Calculated properties

Crystal	System	Method	Remark	+1/0 CTL with respect to the VBM of Si [eV]
interstitial H near the interface of HfSiO4 on Si(001)	0.6 Å into the Si from interface 1, the upper (001) face of Si against HfSiO4, bonded to 1 O at charge +1, bonded to 2 Hf at charge -1	HISS	one site in one model; one charge is only metastable; its depth differs with its charge; the same calculation in HSE06 missed its lab check	2.25